Calculated properties

compound; space group; system; method; average outward movement of the atoms coordinating the defect site [Å]; largest displacement of a host atom [Å]
Ge7S3Se4; Cm; neutral Se vacancy (site 3 of 4), 42-atom cell; DFT-PBEsol; -0.129; 0.306
Ir3NiSi2; P-4m2; neutral Ir-on-Si antisite, 24-atom cell; DFT-r2SCAN; 0.085; 0.114
Ca₅P₃H; P6₃/mcm, no. 193; neutral Ca vacancy (V_Ca) (14-fold site), 36-atom supercell; DFT-r2SCAN; -0.060; 0.246
CsGaSe₂; C2/c, no. 15; neutral Se vacancy (V_Se), 32-atom supercell; DFT-r2SCAN; -0.187; 0.365